{"formula": "Si2TaTi", "sg": "Immm", "case": "(100) face, t_film = 7.1 Å", "xc": "DFT (PBE)", "average nearest-neighbor distance [angstrom]": 2.570, "film thickness measured between the outermost atomic centers [angstrom]": 5.435, "closest atom–atom distance [angstrom]": 2.532}
{"formula": "MoRu3", "sg": "P63/mmc", "case": "(0001) face, t_film = 4.3 Å", "xc": "DFT (PBEsol)", "average nearest-neighbor distance [angstrom]": 2.502, "film thickness measured between the outermost atomic centers [angstrom]": 1.985, "closest atom–atom distance [angstrom]": 2.502}
{"formula": "LaLuS3", "sg": "P21/m", "case": "(100) face, t_film = 6.9 Å", "xc": "DFT (PBE)", "average nearest-neighbor distance [angstrom]": 2.640, "film thickness measured between the outermost atomic centers [angstrom]": 6.228, "closest atom–atom distance [angstrom]": 2.498}
{"formula": "L11 CoPt", "sg": "R-3m", "case": "(10-10) face, t_film = 4.7 Å", "xc": "DFT (PBE)", "average nearest-neighbor distance [angstrom]": 2.479, "film thickness measured between the outermost atomic centers [angstrom]": 3.502, "closest atom–atom distance [angstrom]": 2.421}
{"formula": "F4MgZn", "sg": "Cmmm", "case": "(100) face, t_film = 13.4 Å", "xc": "DFT (PBE)", "average nearest-neighbor distance [angstrom]": 1.998, "film thickness measured between the outermost atomic centers [angstrom]": 12.73, "closest atom–atom distance [angstrom]": 1.917}
{"formula": "MnSb2Ti", "sg": "P-3m1", "case": "(11-20) face, t_film = 4.0 Å", "xc": "DFT (PBE)", "average nearest-neighbor distance [angstrom]": 2.713, "film thickness measured between the outermost atomic centers [angstrom]": 2.847, "closest atom–atom distance [angstrom]": 2.709}
{"formula": "MnMo", "sg": "Cmmm", "case": "(010) face, t_film = 12.7 Å", "xc": "DFT (PBEsol)", "average nearest-neighbor distance [angstrom]": 2.540, "film thickness measured between the outermost atomic centers [angstrom]": 10.60, "closest atom–atom distance [angstrom]": 2.523}
{"formula": "β-zinc pyrovanadate", "sg": "C2/m", "case": "(110) face, t_film = 5.0 Å", "xc": "DFT (r2SCAN)", "average nearest-neighbor distance [angstrom]": 1.768, "film thickness measured between the outermost atomic centers [angstrom]": 4.167, "closest atom–atom distance [angstrom]": 1.708}